Computed values

- lanthanum gadolinium oxide (P3m1, #156): MACE-MPA-0 (machine-learned potential) single-crystal elastic constant C11 194.2 GPa, single-crystal elastic constant C12 127.8 GPa, single-crystal elastic constant C13 78.95 GPa, single-crystal elastic constant C33 145.5 GPa, single-crystal elastic constant C44 52.38 GPa
- hafnium germanate (P4̄m2, #115): PBE (remark: doubtful: the cell is unstable against strain in DFT) single-crystal elastic constant C11 238.9 GPa, single-crystal elastic constant C12 259.6 GPa, single-crystal elastic constant C13 72.86 GPa, single-crystal elastic constant C33 179.1 GPa, single-crystal elastic constant C44 -662.5 GPa
- Ni₂AgCu (Fm3̄m, #225): EAM (force field) single-crystal elastic constant C11 144.5 GPa, single-crystal elastic constant C12 146.8 GPa, single-crystal elastic constant C44 75.60 GPa
- strontium yttrium ruthenate (R3̄, #148): MACE-MPA-0 (machine-learned potential) single-crystal elastic constant C11 200.6 GPa, single-crystal elastic constant C12 126.6 GPa, single-crystal elastic constant C13 91.61 GPa, single-crystal elastic constant C33 185.5 GPa, single-crystal elastic constant C44 -12.30 GPa
- KScNb₂O₆ (P4/mmm, #123): MACE-MPA-0 (machine-learned potential) single-crystal elastic constant C11 327.9 GPa, single-crystal elastic constant C12 106.6 GPa, single-crystal elastic constant C13 94.67 GPa, single-crystal elastic constant C33 376.0 GPa, single-crystal elastic constant C44 -164.2 GPa
- TiSnS (P3m1, #156): MACE-MPA-0 (machine-learned potential) single-crystal elastic constant C11 98.04 GPa, single-crystal elastic constant C12 33.93 GPa, single-crystal elastic constant C13 -4.29 GPa, single-crystal elastic constant C33 52.52 GPa, single-crystal elastic constant C44 -4.55 GPa
- MgGeSi2N4 (I-4): MACE-MPA-0 (machine-learned potential) single-crystal elastic constant C11 272.0 GPa, single-crystal elastic constant C12 114.7 GPa, single-crystal elastic constant C13 136.6 GPa, single-crystal elastic constant C33 172.9 GPa, single-crystal elastic constant C44 -602.9 GPa
- rock-salt VC (Fm-3m): CHGNet 0.3.0 (machine-learned potential) single-crystal elastic constant C11 247.2 GPa, single-crystal elastic constant C12 294.9 GPa, single-crystal elastic constant C44 36.79 GPa
- WRu (P4/mmm, #123), on the lattice of NbRu: PET-OMat-S (machine-learned potential) single-crystal elastic constant C11 186.6 GPa, single-crystal elastic constant C12 195.7 GPa, single-crystal elastic constant C13 240.4 GPa, single-crystal elastic constant C33 253.4 GPa, single-crystal elastic constant C44 90.31 GPa
- RuIr (Pm3̄m, #221): PBE (remark: doubtful: the cell is unstable against strain in DFT) single-crystal elastic constant C11 -62.90 GPa, single-crystal elastic constant C12 450.7 GPa, single-crystal elastic constant C44 182.8 GPa
- hafnium metal (Im3̄m, #229): PET-MAD-S 1.6 (machine-learned potential) (remark: doubtful: the cell is unstable against strain in DFT) single-crystal elastic constant C11 30.06 GPa, single-crystal elastic constant C12 110.8 GPa, single-crystal elastic constant C44 63.56 GPa
- Hf2SnTiO8 (I-42m): MACE-MPA-0+D3(BJ) (machine-learned potential) single-crystal elastic constant C11 421.3 GPa, single-crystal elastic constant C12 142.8 GPa, single-crystal elastic constant C13 101.1 GPa, single-crystal elastic constant C33 312.9 GPa, single-crystal elastic constant C44 14.99 GPa
- Li₂AgSb (Fm3̄m, #225): PBEsol (remark: doubtful: differences from other cells or methods may come from unequal k-meshes, smearings or other settings) single-crystal elastic constant C11 42.66 GPa, single-crystal elastic constant C12 53.13 GPa, single-crystal elastic constant C44 46.74 GPa
- LiAg₂Ge (Fm3̄m, #225): SevenNet-l3i5 (machine-learned potential) single-crystal elastic constant C11 68.04 GPa, single-crystal elastic constant C12 70.14 GPa, single-crystal elastic constant C44 30.29 GPa
- Ti (Im-3m): revPBE (remark: doubtful: the cell is unstable against strain in DFT) single-crystal elastic constant C11 88.04 GPa, single-crystal elastic constant C12 110.1 GPa, single-crystal elastic constant C44 42.39 GPa
- indium metal (I4/mmm, #139): SevenNet-0 (machine-learned potential) (remark: doubtful) single-crystal elastic constant C11 30.41 GPa, single-crystal elastic constant C12 30.87 GPa, single-crystal elastic constant C13 29.33 GPa, single-crystal elastic constant C33 31.92 GPa, single-crystal elastic constant C44 -0.27 GPa [measured: C11 = 45.4 GPa (body-centered tetragonal, single crystal, 298 K, adiabatic), C12 = 39.5 GPa (single crystal, 293 K), C13 = 40.4 GPa (tetragonal, single crystal, 300 K, adiabatic), C33 = 45.1 GPa (tetragonal, single crystal), C44 = 6.5 GPa (single crystal)]
- HfW₂N₃ (P3̄m1, #164): PET-MAD-S 1.6 (machine-learned potential) single-crystal elastic constant C11 317.3 GPa, single-crystal elastic constant C12 276.5 GPa, single-crystal elastic constant C13 132.1 GPa, single-crystal elastic constant C33 226.7 GPa, single-crystal elastic constant C44 135.6 GPa
- cubic germanium(II) telluride (Fm3̄m, #225): PBE single-crystal elastic constant C11 153.1 GPa
- AgBi₂ (P6/mmm, #191): SevenNet-l3i5 (machine-learned potential) (remark: doubtful: the cell is unstable against strain in DFT) single-crystal elastic constant C11 42.80 GPa, single-crystal elastic constant C12 76.38 GPa, single-crystal elastic constant C13 26.73 GPa, single-crystal elastic constant C33 57.66 GPa, single-crystal elastic constant C44 -6.81 GPa
- AuAgPb₆ (R3̄m, #166): PET-OMat-S (machine-learned potential) single-crystal elastic constant C11 58.54 GPa, single-crystal elastic constant C12 48.89 GPa, single-crystal elastic constant C13 42.46 GPa, single-crystal elastic constant C33 47.33 GPa, single-crystal elastic constant C44 7.74 GPa
- MgRhAs₂ (R3m, #160): PET-OMat-S (machine-learned potential) single-crystal elastic constant C11 66.75 GPa, single-crystal elastic constant C12 89.69 GPa, single-crystal elastic constant C13 50.47 GPa, single-crystal elastic constant C33 63.36 GPa, single-crystal elastic constant C44 -12.69 GPa
- Pt₂BeGa (Fm3̄m, #225): PBEsol (remark: doubtful: the cell is unstable against strain in DFT) single-crystal elastic constant C11 154.6 GPa, single-crystal elastic constant C12 243.4 GPa, single-crystal elastic constant C44 52.00 GPa
- NiCu₂ (Fm3̄m, #225): EAM (force field) single-crystal elastic constant C11 76.99 GPa, single-crystal elastic constant C12 116.0 GPa, single-crystal elastic constant C44 -46.70 GPa
- disodium selenide (P6₃/mmc, #194): SevenNet-0 (machine-learned potential) single-crystal elastic constant C11 38.23 GPa, single-crystal elastic constant C12 43.47 GPa, single-crystal elastic constant C13 13.87 GPa, single-crystal elastic constant C33 30.85 GPa, single-crystal elastic constant C44 13.57 GPa
- BaHg₂PAs (P4mm, #99): PET-OMAD-S (machine-learned potential) single-crystal elastic constant C11 69.48 GPa, single-crystal elastic constant C12 20.93 GPa, single-crystal elastic constant C13 27.43 GPa, single-crystal elastic constant C33 54.57 GPa, single-crystal elastic constant C44 -3.72 GPa
- In₂AlN₂As (P3m1, #156): PET-OMat-S (machine-learned potential) (remark: doubtful: the cell is unstable against strain in DFT) single-crystal elastic constant C11 134.5 GPa, single-crystal elastic constant C12 69.39 GPa, single-crystal elastic constant C13 26.17 GPa, single-crystal elastic constant C33 97.21 GPa, single-crystal elastic constant C44 -21.23 GPa
- SnTa₂CGe₂ (I4̄m2, #119): PET-OMat-S (machine-learned potential) single-crystal elastic constant C11 88.03 GPa, single-crystal elastic constant C12 106.1 GPa, single-crystal elastic constant C13 92.54 GPa, single-crystal elastic constant C33 108.5 GPa, single-crystal elastic constant C44 27.23 GPa
- Cs2Cd3P2Se (P6/mmm): PBE (remark: doubtful: the cell is unstable against strain in DFT) single-crystal elastic constant C11 15.35 GPa, single-crystal elastic constant C12 35.25 GPa, single-crystal elastic constant C13 1.60 GPa, single-crystal elastic constant C33 14.28 GPa, single-crystal elastic constant C44 0.84 GPa
- tungsten triselenide (P4/nmm, #129): PBE single-crystal elastic constant C11 65.32 GPa, single-crystal elastic constant C12 40.18 GPa, single-crystal elastic constant C13 1.14 GPa, single-crystal elastic constant C33 2.51 GPa, single-crystal elastic constant C44 -0.84 GPa
- AgCu₂Al (F4̄3m, #216): MACE-MPA-0 (machine-learned potential) single-crystal elastic constant C11 112.2 GPa, single-crystal elastic constant C12 115.2 GPa, single-crystal elastic constant C44 64.72 GPa
- Li3BaGaTe4 (P-43m): PET-OMAD-S (machine-learned potential) single-crystal elastic constant C11 41.32 GPa, single-crystal elastic constant C12 20.45 GPa, single-crystal elastic constant C44 -2.45 GPa
- LaTaO₂S₂ (R3̄m, #166): SevenNet-0 (machine-learned potential) single-crystal elastic constant C11 291.8 GPa, single-crystal elastic constant C12 211.9 GPa, single-crystal elastic constant C13 20.33 GPa, single-crystal elastic constant C33 128.6 GPa, single-crystal elastic constant C44 -1.29 GPa